Crystal; System; Functional; Remark; Result
dissociative ionization of gaseous Ru(CO)2(NH3) by electron impact to give Ru(CO)2 + NH3⁺ + 2 e⁻; -; ωB97M-V//ωB97X-D3(BJ); not checked against measurements; thermodynamic threshold energy at 0 K 11.48 eV
a-InGaZnO (In:Ga:Zn = 4:1:1); "O atom (bonded to 1 In, 1 Ga and 1 Zn; 2.52 Å from the defect) at interstitial H (charge -1; as H on metal; nearest metals In at 1.9 Å, Zn at 2.0 Å, In at 2.0 Å, Ga at 3.2 Å and In at 3.5 Å)"; r2SCAN meta-GGA; "such values missed their lab check; a learned potential made the glass; usually not the lowest form at this charge"; "¹⁷O quadrupole coupling constant (C_Q) 4.63 MHz; EFG asymmetry parameter η 0.55"
the gas-phase dissociative ionization e⁻ + SnCl4(NCMe) → SnCl3(NCMe)⁺ + Cl + 2 e⁻; NCMe: acetonitrile; B2GP-PLYP-D3(BJ)//ωB97X-D3(BJ); not checked against measurements; thermodynamic threshold energy at 0 K 10.10 eV
unsupported (100) nanosheet comprising 6 cationic layers of m-HfO2 (P21/c); biaxially strained by -3%, no adsorbates; r²SCAN+rVV10; not checked against measurements; "⟨M–O⟩ bond length of 2-coordinated surface O atoms 1.97 Å; mean Bader charge of 2-coordinate oxygen at the surface -1.23 e; ⟨M–O⟩ bond length of 4-coordinated surface O atoms 2.19 Å; mean Bader charge of 4-coordinate oxygen at the surface -1.36 e"
HCOOH(a) → CHOH(a) + O(a) on the Mo(110) surface with a preadsorbed fluorine density of 7.1 atoms/nm²; supercell area of 1.12 nm²; optB88-vdW//rev-vdW-DF2; "not checked against measurements; the layer rearranges into a higher form than its reference, and a lower one may exist"; reaction energy at infinite separation of the adsorbed species -0.66 eV
wurtzite aluminium nitride; Tc substituting for Al, charge 0, atom: Al with 4 N at 1.89 to 1.95 Å, 4.6 Å from the defect; r2SCAN meta-GGA; -; "ground-state partial charge on aluminum from Bader analysis 2.40 e; Al Bader charge variation ΔQ with respect to the perfect lattice 0.00 e"
reaction Ti(N(CH3)2)* → Ti(CH3NCH2)* + H* on N/Ti-terminated TiN(100); -; harmonic transition-state theory on rev-vdW-DF2; "this method missed its lab check on barriers; the barrier may be too low, as DFT didn't follow the whole path"; "log10(kf/s⁻¹) at 200 °C 8.0; log10(kf/s⁻¹) at 300 °C 8.9; log10(kf/s⁻¹) at 400 °C 9.5"
reactant complex of the gas-phase protolysis Al(N(CH3)2)3 + CH3OH → Al(N(CH3)2)2(CH3O) + HN(CH3)2; spin multiplicity 1; PW6B95-D3(BJ)//ωB97X-D3(BJ); not checked against measurements; relative enthalpy at 298 K (vs. separated reactants) -65.9 kJ/mol
diamond-cubic germanium; substitutional Bi impurity, N_defect = 1e20 cm^-3, charge state +1, free-carrier scattering omitted; HSE06 (partly with r²SCAN force constants) + T-matrix and Boltzmann transport; the same calculation in r2SCAN missed its lab check on dopants that give free carriers; "mode-averaged phonon-defect scattering rate at 0.5 THz with only the interatomic force constants (IFCs) perturbed 0.0036 ns⁻¹; mode-averaged phonon-defect scattering rate at 1 THz with only the interatomic force constants (IFCs) perturbed 0.070 ns⁻¹; mode-averaged phonon-defect scattering rate at 1.5 THz with only the interatomic force constants (IFCs) perturbed 0.69 ns⁻¹; mode-averaged phonon-defect scattering rate at 2 THz with only the interatomic force constants (IFCs) perturbed 16 ns⁻¹; mode-averaged phonon-defect scattering rate at 3 THz with only the interatomic force constants (IFCs) perturbed 17 ns⁻¹; mode-averaged phonon-defect scattering rate at 4 THz with only the interatomic force constants (IFCs) perturbed 4.8 ns⁻¹"
Pca2₁ Hf0.5Zr0.5O2 with 3.12% Ca on cation sites, compensated by vacancies on 1.56% of O sites; uniform cation-plane-crossing switching path through Pbcm (oxygen crosses), (001) film, ε_biax = +2%, one quasirandom Zr16Hf15CaO63 cell; r²SCAN+rVV10; not checked against measurements; "transition-state energy for polarization switching, relative to the initial polar state 153.5 meV per formula unit; reaction energy of polarization switching, E_final − E_initial, without dopant rearrangement 0.8 meV per formula unit; spontaneous polarization Ps (half the switched charge along c) 68.6 μC cm⁻²"
gas-phase dissociative ionization e⁻ + Ga(EtCp)Me → Ga(EtCp) + CH3⁺ + 2 e⁻; -; B2GP-PLYP-D3(BJ)//ωB97X-D3(BJ); not checked against measurements; thermodynamic threshold energy at 0 K 10.05 eV
polar orthorhombic (Pca21) HfO2 with Sr on 3.12% of the cation sites and compensating vacancies on 1.56% of the O sites; (111) film at -1% biaxial strain, one quasi-random Hf31SrO63 cell, single domain, axis 1 the long one and 3 along the polarization as counted from fluorite; DFT (PBEsol); not checked against measurements; "C44 89 GPa; C55 89 GPa; C66 124 GPa"
vacancy-compensated Mg-doped HfO2 (monoclinic, P21/c) with 3.12% Mg on cation sites and 1.56% vacancies on O sites; lattice-matched to the polar phase's (111) plane under -1% biaxial strain, own minimum-energy orientation, cation disorder from a single Hf31MgO63 SQS; r²SCAN+rVV10; "not checked against measurements; the monoclinic phase is strongly distorted"; energy relative to the polar orthorhombic Pca2_1 film 30.7 meV per formula unit
gaseous tris(methylcyclopentadienyl)yttrium (Y(MeCp)3); "C atom (bonded to H, 2 C and Y; C-C 1.41 Å, C-Y 2.72 Å; one of 6 alike), free molecule"; r²SCAN on r²SCAN+rVV10 geometries; -; "Bader effective charge of carbon in the ground state -0.10 e; final-state partial charge on C from Bader analysis, including the charge of the core hole -1.28 e"
regular Si-O bond near the interface of SiO2 on Si0.5Ge0.5(001) strained to Si; 0.6 Å into the Si0.5Ge0.5 from interface 1, total charge 0, reaction: Si-O + H2 → Si-H + H-O; RPBE; "one path at one site in one model; the reactants have a lower arrangement; not checked against measurements"; relative energy of the initial state (zero: separated neutral site and H2 gas molecule) 0.58 eV
initially bare Al(111), after adsorbing 7.3 H per nm²; reaction H(g) → H(surface), 0.83 nm² cell; r²SCAN+rVV10; "this method missed its lab check; a rebuilt layer, which a real surface needn't reach"; cumulative average reaction energy up to this coverage, starting from zero -2.25 eV
O vacancy in low-density a-InGaZnO4 (density 4.75 g/cm³); 168-atom supercell, sample 2, EF at the CBM, referenced to ½O2; HSE06 hybrid DFT; "a learned potential made the glass; not checked against measurements; the highest saddle's energy is only estimated"; E_f + Em (lowest formation energy, long-range migration barrier), q = +2 4.77 eV
an O vacancy with added N near the interface of amorphous Al2O3 on amorphous InGaZn4O7; 1.9 Å into the amorphous Al2O3 from interface 1; HSE06 hybrid DFT; "one site in one model; this method missed its lab check"; one third of the trace of the 14N hyperfine tensor A, atom with the most spin, charge state +4 42.5 MHz
bare Ir(111); "P atom (in ClP; bonded to Cl, and to 3 Ir of the surface) of reacted PCl3 (split into ClP (on Ir) and 2 × Cl (on Ir)), coverage 0.98 per nm²"; r²SCAN+rVV10; other products may be lower; "internuclear distance of the phosphorus-chlorine bond 2.03 Å; distance from P to the nearest surface Ir atom 2.23 Å; longest adsorbate–surface P–Ir bond 2.24 Å; vertical distance above the highest heavy atom of the adsorbate-free surface 1.6 Å"
amorphous TiO2 with 4.1×10¹⁴ OH/cm²; "reaction O-H* + TiCl4 → O-TiCl3* + HCl at a full inhibitor layer of bis(dimethylamino)dimethylsilane (bound by SiMe2(NMe2)2 + H* → SiC4H12N* + C2H7N; 2.0 per nm²), surface cell area 1.46 nm²"; rev-vdW-DF2//r²SCAN+rVV10; "not checked against measurements; from a constrained structure, not a true saddle; one patch of a glass that a learned potential made; the products lie above the transition state"; "ΔETS (vs. separated reactants) -0.15 eV; change in transition-state energy due to the inhibitor (inhibited − uninhibited, most favorable site on each) 0.66 eV"
gas-phase dissociative ionization e⁻ + Al(O)Me → AlO + CH3⁺ + 2 e⁻; -; ωB97M-V//ωB97X-D3(BJ); not checked against measurements; thermodynamic threshold energy at 0 K 12.88 eV
bare Co(0001); "reaction Ru(EtCp)2 → C14H17Ru* + H* (by C-H scission; Ru(EtCp)2 = bis(ethylcyclopentadienyl)ruthenium) at a full inhibitor layer of acetic acid (bound by AcOH → C2H3O2* + ½ H2; 6.8 per nm²), less one molecule per cell,, 1.47 nm² cell"; r²SCAN+rVV10; -; "QTAIM charge of the reacting C atom at the transition state -0.17 e; QTAIM charge of the reacting H atom at the transition state -0.17 e"
gaseous GaH2I; name: dihydridoiodogallium; PBE0-D3(BJ)//ωB97X-D3(BJ); -; vertical ionisation energy (VIE) 9.50 eV
amorphous SiO2 with 4.1×10¹⁴ OH/cm²; butanoic acid adsorbed, surface cell area 1.45 nm²; ωB97M-V//r²SCAN+rVV10; "not checked against measurements; one patch of a glass that a learned potential made; the slab has a lower form"; molecular adsorption energy (negative if bound) -1.31 eV